{"formula": "Ru(cymene)(chd) adsorbed on Ru(0001) precovered with 7.5 O per nm²", "case": "1.59 nm² cell, chd: 1,3-cyclohexadiene, cymene: p-cymene", "xc": "rev-vdW-DF2", "remark": "includes a transfer of charge that depends on the cell, and is probably overstated", "largest Ru-C bond length inside the adsorbate [Å]": 2.26, "longest C-C bond length in the adsorbate [Å]": 1.54}